{"formula": "NiB", "sg": "I41/amd", "xc": "DFT (PBEsol)", "computed band gap [eV]": 0.00, "measured": "NiB (Cmcm): band gap 0 eV (metallic, no gap)"}